Simulation summary

crystal	symmetry	case	theory	remark	result
CsSb2S4	P-1	holes	HSE06 + SOC	-	Seebeck coefficient at 900 K (doping 1e+18 per cm³) 696 μV/K; Seebeck coefficient at 900 K (doping 1e+19 per cm³) 498 μV/K; Seebeck coefficient at 900 K (doping 1e+20 per cm³) 302 μV/K; Seebeck coefficient at 900 K (doping 1e+21 per cm³) 116 μV/K
CuMg5O6	C2/m	-	r2SCAN and HSE06	-	static dielectric constant 11
ordered RuSb0.5As1.5	Pm	conduction electrons	r2SCAN + SOC	The undoped crystal's own electrons and holes change the coefficient by 10 μV/K or more up to 10¹⁸ per cm³ at 300 K, up to 10¹⁹ at 600 K and up to 10²⁰ at 900 K, and the second set's often at heavier doping and lower temperature too. Those values, of which some even have their sign reversed, hang on the gap, and on giving electrons and holes the same relaxation time. r2SCAN usually makes a gap too narrow. HSE06 gives these bands a gap of 0.64 eV	highest power factor over relaxation time (with a coefficient of at least 100 microvolt per K, 300 K) 10 ×10¹⁰ W/(m K² s)
CaMgAg	Pnma	-	DFT (r2SCAN)	-	highest mode slope 7.8 cm-1/GPa; highest mode Gruneisen parameter 1.46; least Gruneisen parameter of modes from 50 cm-1 0.9; bulk modulus 42 GPa
melilite-type Dy2Be2GeO7	-	-	DFT (r2SCAN)	4f levels left out	calculated band gap 5.3 eV
ZnPdO3	R-3	for T = 600 K	DFT (r2SCAN)	-	frequency below which heat is carried in 100 nm grains (50%) 83 cm-1; frequency below which heat is carried in 100 nm grains (90%) 210 cm-1
silver(III) oxide	Fdd2	-	DFT (r2SCAN)	-	band gap's slope at 300 K (by vibrations at a fixed lattice) -0.25 meV/K; band gap's zero point shift (by vibrations at a fixed lattice) -70 meV; band gap's shift at 300 K (by vibrations at a fixed lattice) -117 meV
CaCuAs	P63/mmc	hole transport	r2SCAN + SOC	The undoped crystal's own electrons and holes change the coefficient by 10 μV/K or more up to 10¹⁹ per cm³ at 300 K, up to 10¹⁹ at 600 K and up to 10²⁰ at 900 K, and the second set's often at heavier doping and lower temperature too. Those values hang on the gap, and on giving electrons and holes the same relaxation time. r2SCAN usually makes a gap too narrow. HSE06 gives these bands a gap of 0.48 eV	highest power factor over relaxation time (300 K) 4.1 ×10¹⁰ W/(m K² s); highest power factor over relaxation time (600 K) 12 ×10¹⁰ W/(m K² s); highest power factor over relaxation time (900 K) 22 ×10¹⁰ W/(m K² s)